Computed values

Task: estimate the DFT-r2SCAN result for an O atom (bonded to 1 Ga and 2 Zn; 3.07 Å from the defect) at an O vacancy (charge +2; the missing O was bonded to 2 Ga and 1 Zn; nearest metals Zn at 2.8 Å, Ga at 3.0 Å, Ga at 3.1 Å, Ga at 3.1 Å and Zn at 3.1 Å) in low-density amorphous structure of InGaZnO4 at 5.24 grams per cubic centimetre (remark: such values missed their lab check; a learned potential made the glass; includes a lasting rearrangement of the glass; the sign means little, as η is near 1).
Answer: ¹⁷O quadrupolar coupling constant C_Q 5.25 MHz and electric-field-gradient (EFG) asymmetry η 1